r²SCAN predicts that AgZnGa4 (space group P2/c, monoclinic) has a ratio of absorption cross-section to particle volume for a small sphere suspended in water at wavelengths of 400 to 700 nm of 5.6 μm²/μm³ and a ratio of absorption cross-section to particle volume for a small sphere suspended in water at wavelengths of 700 to 1350 nm of 1.7 μm²/μm³. r²SCAN predicts that ZrIrGa (space group P-62m, hexagonal) has a ratio of absorption cross-section to particle volume for a small sphere suspended in water at wavelengths of 400 to 700 nm of 9.3 μm²/μm³ and a ratio of absorption cross-section to particle volume for a small sphere suspended in water at wavelengths of 700 to 1350 nm of 6.7 μm²/μm³. r²SCAN gives La5Cu4Ag (space group P4/mmm, tetragonal) a ratio of absorption cross-section to particle volume for a small sphere suspended in water at wavelengths of 400 to 700 nm of 23 μm²/μm³ and a ratio of absorption cross-section to particle volume for a small sphere suspended in water at wavelengths of 700 to 1350 nm of 7.7 μm²/μm³. r²SCAN gives Ta4W3Rh (space group Pmmm) a ratio of absorption cross-section to particle volume for a small sphere suspended in water at wavelengths of 400 to 700 nm of 13 μm²/μm³ and a ratio of absorption cross-section to particle volume for a small sphere suspended in water at wavelengths of 700 to 1350 nm of 3.4 μm²/μm³. r²SCAN predicts that LaNi3B (space group Imma, orthorhombic) has a ratio of absorption cross-section to particle volume for a small sphere suspended in water at wavelengths of 400 to 700 nm of 17 μm²/μm³ and a ratio of absorption cross-section to particle volume for a small sphere suspended in water at wavelengths of 700 to 1350 nm of 4.3 μm²/μm³. r²SCAN predicts that CaMgPd2 (space group P4/mmm, tetragonal) has a ratio of absorption cross-section to particle volume for a small sphere suspended in water at wavelengths of 400 to 700 nm of 33 μm²/μm³ and a ratio of absorption cross-section to particle volume for a small sphere suspended in water at wavelengths of 700 to 1350 nm of 3.4 μm²/μm³. r²SCAN predicts that La3Ni4Al2 (space group C2/m, monoclinic) has a ratio of absorption cross-section to particle volume for a small sphere suspended in water at wavelengths of 400 to 700 nm of 16 μm²/μm³ and a ratio of absorption cross-section to particle volume for a small sphere suspended in water at wavelengths of 700 to 1350 nm of 5.1 μm²/μm³. r²SCAN predicts that Zr2Ir12Si7 (space group P-3) has a ratio of absorption cross-section to particle volume for a small sphere suspended in water at wavelengths of 400 to 700 nm of 11 μm²/μm³ and a ratio of absorption cross-section to particle volume for a small sphere suspended in water at wavelengths of 700 to 1350 nm of 3.4 μm²/μm³.